[DFT-r2SCAN] Ge [Fd-3m], interstitial Ni at the 30° Shockley partial, Burgers vector 1/6⟨112⟩, line along ⟨110⟩, glide plane (111), core structure: glide set, with its core atoms paired along the line, one defect per 16.1 Å of line (remark: this method missed its lab check in Si): binding energy to the dislocation (positive = attractive) at a Fermi level 0.09 eV above the VBM = 0.57 eV, binding energy to the dislocation (positive = attractive) at a Fermi level 0.23 eV above the VBM = 0.57 eV
[DFT-r2SCAN] Si [Fd3̄m], Ag interstitial at the Lomer dislocation, Burgers vector 1/2⟨110⟩, line along ⟨110⟩, glide plane (001), core structure: 5/7 ring, one defect per 15.4 Å of line (remark: this method missed its lab check; the crystal between the cell's cores is strongly sheared): dislocation binding energy of the defect with charge +1, positive if attractive = 1.28 eV
[DFT-r2SCAN] SiC [P6₃mc], Ge_Si at the C-core 90° Shockley partial in the basal plane, 4H polytype, Burgers vector 1/3⟨1-100⟩, line along ⟨11-20⟩, glide plane (0001), core structure: glide set, with the double-period reconstruction, one defect per 12.3 Å of line (remark: this method missed its lab check in Si): dislocation binding energy of the defect with charge 0, positive if attractive = 0.27 eV
[DFT-r2SCAN] GaAs [F4̄3m], substitutional Ni on the Ga site at the As-core 90° Shockley partial, Burgers vector 1/6⟨112⟩, line along ⟨110⟩, glide plane (111), core structure: glide set, with the double-period reconstruction, one defect per 16.0 Å of line (remark: this method missed its lab check in Si; includes the potential of a charged line, which depends on the cell): Eb to the dislocation (Eb > 0 attractive), EF at midgap, q_core = -2, q_bulk = -1 = 0.90 eV, dislocation binding energy of the defect with charge -1, positive if attractive = 0.86 eV
[dielectric-dependent r²SCAN hybrid on r²SCAN geometries] AlN [P6₃mc], Al-site Ge at a c-type TSD, [0001] Burgers vector, [0001] line, energetically preferred core among those found, defect–defect distance along the line 10.0 Å (remark: the same calculation in r2SCAN missed its lab check in Si): dislocation binding energy of the defect with charge +1, positive if attractive = 0.45 eV
[HSE06 on r²SCAN geometries] GaN [P6₃mc], In replacing Ga at an edge-type threading dislocation with an a-type Burgers vector, Burgers vector 1/3⟨11-20⟩, line along [0001], glide plane (1-100), core structure: 8 ring, one defect per 10.4 Å of line (remark: the same calculation in r2SCAN missed its lab check in Si; the clean core has a lower form, which was corrected for): binding energy to the dislocation (positive = attractive) at a Fermi level 0.65 eV above the VBM = 1.33 eV, binding energy to the dislocation (positive = attractive) at a Fermi level 2.84 eV above the VBM = 1.33 eV
[DFT-r2SCAN] InP [F4̄3m], substitutional N on the P site at the In-core 90° Shockley partial, Burgers vector 1/6⟨112⟩, line along ⟨110⟩, glide plane (111), core structure: glide set, with the double-period reconstruction, one defect per 16.7 Å of line (remark: this method missed its lab check in Si): binding energy to the dislocation (positive = attractive) at a Fermi level 0.54 eV above the VBM = 0.44 eV, binding energy to the dislocation (positive = attractive) at a Fermi level 1.03 eV above the VBM = 0.43 eV
[dielectric-dependent r²SCAN hybrid on r²SCAN geometries] CdTe [F4̄3m], Ag interstitial at the Cd-terminated core of the Frank partial dislocation of interstitial character, partial with b = 1/3⟨111⟩ bounding a (111) stacking fault, ξ ∥ ⟨110⟩, lowest-energy core of those found, 1 defect per 18.5 Å of line length (remark: the same calculation in r2SCAN missed its lab check in Si; includes the potential of a charged line, which depends on the cell): dislocation binding energy of the defect with charge +1, positive if attractive = 0.61 eV